| Crystal | Functional | Remark | Result | observed |
|---|---|---|---|---|
| VNi2Ga/AlGaN2(0001) interface | r²SCAN with HSE06 band edges | this method failed its lab check | E_c − E_F at the interface 1.51 eV; E_F − E_v at the interface 2.67 eV | - |
| a-Ti0.8Ga0.2O1.63N0.18 gate dielectric on 4H-SiC | r²SCAN with hybrid band edges | a learned potential made the glass; this method failed a lab check: barrier for electrons | conduction band offset (Ti0.8Ga0.2O1.63N0.18 minus 4H-SiC) -0.453 eV | - |
| YPd3 on GaP(110) | r²SCAN with HSE06 band edges | this method failed its lab check | E_c − E_F at the interface 1.50 eV; E_F − E_v at the interface 0.73 eV | - |
| Cu(001) on ZrO2(210) (polar orthorhombic hafnia structure) | r²SCAN+rVV10 with HSE06 band edges | - | E_c − E_F at the interface 2.07 eV | Cu on ZrO2: Schottky barrier for electrons = 3.25 eV (ALD film on (100) Si, internal photoemission) |
| ScSi on Si(001), with segregated Ca | r²SCAN with HSE06 band edges | this method failed its lab check | E_c − E_F at the interface 0.24 eV; E_F − E_v at the interface 0.88 eV | - |
| orthorhombic HfSi2(021)/triclinic In4Sn3O12(001) contact | r²SCAN+rVV10 with HSE06 band edges | this method failed a lab check: a barrier's change between two metals on one substrate | E_c − E_F at the interface -0.40 eV; E_F − E_v at the interface 3.18 eV | - |
| CuZn(110) on AlF3(11−20) (rhombohedral trifluoride structure) | r²SCAN+rVV10 with HSE06 band edges | - | E_c − E_F at the interface 1.60 eV | - |
| I4/m Nb5Te4(100) on Pnma Sr3SiO(100) | r²SCAN+rVV10 with HSE06 band edges | this method failed a lab check: a barrier's change between two metals on one substrate | E_c − E_F at the interface 0.75 eV; E_F − E_v at the interface -0.06 eV | - |
| rhombohedral NiS(11-20)/zinc-blende ZnTe(110) contact | r²SCAN+rVV10 with HSE06 band edges | this method failed a lab check: a barrier's change between two metals on one substrate | E_c − E_F at the interface 1.48 eV; E_F − E_v at the interface 0.56 eV | - |
| cubic YP(100)/perovskite YScO3(001) contact | r²SCAN+rVV10 with HSE06 band edges | this method failed a lab check: a barrier's change between two metals on one substrate | E_c − E_F at the interface 3.48 eV; E_F − E_v at the interface 2.82 eV | - |
| P213 PdGa(111) on P63/mmc BN(0001) | r²SCAN+rVV10 with HSE06 band edges | this method failed a lab check: a barrier's change between two metals on one substrate | E_c − E_F at the interface 2.58 eV; E_F − E_v at the interface 2.94 eV | - |
| 1L HfS2 contacted by Cu(100) | r²SCAN+rVV10 with HSE06 band edges | this method failed a lab check: a barrier's change between two contacts, against spectra | E_c − E_F at the interface 0.278 eV; E_F − E_v at the interface 1.775 eV | - |
| Sb(0001) on a SiO2(110) (rutile structure) substrate | r²SCAN+rVV10 with HSE06 band edges | - | E_c − E_F at the interface 3.00 eV | - |
| TiB2/ZnO(0001) interface | r²SCAN with HSE06 band edges | this method failed its lab check | E_c − E_F at the interface -0.75 eV; E_F − E_v at the interface 3.25 eV | - |
| monolayer PtSe2 on TaN(100) | r²SCAN+rVV10 with HSE06 band edges | the sheet didn't stay whole; this method failed a lab check: a barrier's change between two contacts, against spectra | E_c − E_F at the interface 0.835 eV; E_F − E_v at the interface 0.906 eV | - |
| hexagonal HfB2(0001)/trigonal BaMg2Bi2(0001) contact | r²SCAN+rVV10 with HSE06 band edges | this method failed a lab check: a barrier's change between two metals on one substrate | E_c − E_F at the interface -0.07 eV | - |
| a-Y0.7Nb0.3O1.8 gate dielectric on 4H-SiC | r²SCAN with hybrid band edges | a learned potential made the glass; this method failed a lab check: barrier for electrons | conduction band offset (Y0.7Nb0.3O1.8 minus 4H-SiC) -0.207 eV | - |
| Pt/O-terminated diamond(110) interface | r²SCAN with HSE06 band edges | this method failed its lab check | E_c − E_F at the interface 2.67 eV; E_F − E_v at the interface 2.62 eV | - |
| a-Y0.6Si0.4O1.7 gate dielectric on Ga2AsP | r²SCAN with hybrid band edges | a learned potential made the glass; this method failed its lab check | conduction band offset (Y0.6Si0.4O1.7 minus Ga2AsP) 2.243 eV; valence band offset (barrier for holes from Ga2AsP into Y0.6Si0.4O1.7) 2.848 eV | - |
| ZrB2/β-Ga2O3(100) interface | r²SCAN with HSE06 band edges | this method failed its lab check | E_c − E_F at the interface 0.18 eV; E_F − E_v at the interface 4.00 eV | - |
| ZrNi2Ga/6H-SiC(0001) interface | r²SCAN with HSE06 band edges | this method failed its lab check | E_c − E_F at the interface 0.76 eV; E_F − E_v at the interface 2.15 eV | - |
| cubic Nb3Pt(111)/hexagonal BN(0001) contact | r²SCAN+rVV10 with HSE06 band edges | this method failed a lab check: a barrier's change between two metals on one substrate | E_c − E_F at the interface 1.92 eV; E_F − E_v at the interface 3.60 eV | - |
| Zr5Si3/AlGaSb2(001) interface | r²SCAN with HSE06 band edges | this method failed a lab check: a barrier's change between two contacts on one III–V crystal; this method failed a lab check: a barrier's change between two nitrides or other such compounds on Si or Ge | E_c − E_F at the interface 0.52 eV; E_F − E_v at the interface 0.33 eV | - |
| rock-salt ThP(100)/orthorhombic OsAs2(010) contact | r²SCAN+rVV10 with HSE06 band edges | this method failed a lab check: a barrier's change between two metals on one substrate | E_c − E_F at the interface 0.27 eV; E_F − E_v at the interface 0.99 eV | - |
| a-Zr0.9Sn0.1O2 gate dielectric on 4H-SiC | r²SCAN with hybrid band edges | a learned potential made the glass; this method failed a lab check: barrier for electrons | conduction band offset (Zr0.9Sn0.1O2 minus 4H-SiC) 0.301 eV | - |
| cubic ScAl3(100)/L-Mg2NF(001) contact | r²SCAN+rVV10 with HSE06 band edges | this method failed a lab check: a barrier's change between two metals on one substrate | E_c − E_F at the interface 1.12 eV; E_F − E_v at the interface 2.56 eV | - |
| WRh3/SiGe(100) interface | r²SCAN with HSE06 band edges | this method failed its lab check | E_c − E_F at the interface 0.74 eV; E_F − E_v at the interface 0.29 eV | - |
| a-Ca0.6Al0.4O1.2 gate dielectric on 1L MoTe2 | r²SCAN with hybrid band edges | a learned potential made the glass; this method failed its lab check | conduction band offset (Ca0.6Al0.4O1.2 minus MoTe2) 2.699 eV; valence band offset (barrier for holes from MoTe2 into Ca0.6Al0.4O1.2) 1.922 eV | - |
| P63/mmc Ti2AlC(0001) on Pnna GeAsSe(001) | r²SCAN+rVV10 with HSE06 band edges | this method failed a lab check: a barrier's change between two metals on one substrate | E_c − E_F at the interface 1.22 eV; E_F − E_v at the interface 1.06 eV | - |
| NiP/Si(111) interface | r²SCAN with HSE06 band edges | this method failed its lab check | E_c − E_F at the interface 0.59 eV; E_F − E_v at the interface 0.53 eV | - |
| trigonal Ti2O(01-11)/cubic GaP(110) contact | r²SCAN+rVV10 with HSE06 band edges | this method failed a lab check: a barrier's change between two metals on one substrate | E_c − E_F at the interface 1.26 eV; E_F − E_v at the interface 0.95 eV | - |
| P6/mmm NbB2(10-11) on P63mc CdSe(0001)A | r²SCAN+rVV10 with HSE06 band edges | this method failed a lab check: a barrier's change between two metals on one substrate | E_c − E_F at the interface -0.15 eV; E_F − E_v at the interface 1.60 eV | - |